substitutional Sb on Si site 1 (2 Ge and 2 Si neighbors) in layer 1 of the a-Ti0.50(Si,Ge)0.50/Si0.5Ge0.5 interface (sample 11) / DFT-r2SCAN / extra volume due to the impurity atom 8.96 Å^3 / residual energy E_res after removing the dopant 0.00071 eV / magnitude of the irreversible volume change left after dopant removal 0.030 Å^3
Si hopping along O-Si⁴⁺-O in amorphous SiO2, model E (around 37: Si-O-Si 121° and 139°) with charge -1 / PET-MAD (a learned potential) / energy of formation relative to the atom in the silicon crystal and an identically charged host 3.99 eV / reaction energy ΔE for the diffusion step -0.382 eV
a Σ13(510) grain boundary in W, second form, with O in hole 1 / PET-MAD (a learned potential) / per-defect segregation energy -2.50 eV / excess volume 0.427 Å
Σ19(116) grain boundary in Cu with C in hole 1 and S in hole 2 and C for its roomy atom / PET-MAD (a learned potential) / per-defect segregation energy -0.733 eV / grain-boundary energy γ_GB -0.11 J m⁻² / excess volume 0.936 Å
(10-12) GB in Ru with interstitial C at site 2 and O substituting for Ru at the compressed site / r2SCAN (CP2K, on a learned potential's structure) / specific GB resistivity γ 0.6342 fΩ m²
C substituting for Si on the film side of the interface between Si and amorphous Ti0.50Si0.50 (sample 11, site 1, coordinated by 6 Ti and 2 Si) / DFT-r2SCAN / extra volume due to the impurity atom -6.83 Å^3 / residual energy E_res after removing the dopant 0.00028 eV / magnitude of the irreversible volume change left after dopant removal 0.22 Å^3
indium replacing silicon at site 3 (surrounded by 4 Ti and 2 Si) in atomic plane 1 of sample 7 of an amorphous Ti0.50Si0.50 contact on silicon / r2SCAN (VASP, relaxed) / segregation energy relative to the bulk -1.31 eV / n-SBH change 0.0132 eV / extra volume due to the impurity atom 8.72 Å^3
phosphorus replacing silicon at site 2 (surrounded by 1 Ti and 4 Si) in atomic plane 2 of sample 7 of an amorphous Ti0.50Si0.50 contact on silicon / DFT-r2SCAN / extra volume due to the impurity atom 3.47 Å^3 / residual energy E_res after removing the dopant 0.014 eV / magnitude of the irreversible volume change left after dopant removal 2.1 Å^3
As for Ge in plane 1 (site 2, with 2 Ge and 2 Si as neighbours) at a contact of amorphous Ti0.50(Si,Ge)0.50 on Si0.5Ge0.5, sample 7 / HSE06 with spin–orbit coupling / segregation energy relative to the bulk -0.705 eV / n-SBH change -0.486 eV
a Σ13(320) grain boundary in Mo with C in hole 1 and C in hole 2 and C in hole 3 and C for its tight atom / PET-MAD (a learned potential) / per-defect segregation energy -1.30 eV / grain-boundary energy γ_GB -0.631 J m⁻² / excess volume 0.695 Å
B hopping along Sn(for Si⁰)-Ge(for Si³⁺)-O at a Si(110)/SiO2 interface, model A (entry 1: Si-Si 2.33 Å, Si-O-Si 125°) / PET-MAD (a learned potential) / reaction energy ΔE for the diffusion step -1.85 eV / migration barrier 0.82 eV
Σ5 (310) coincidence site lattice (CSL) boundary in Mo / PET-MAD (a learned potential) / grain-boundary energy γ_GB 1.64 J m⁻² / excess volume 0.210 Å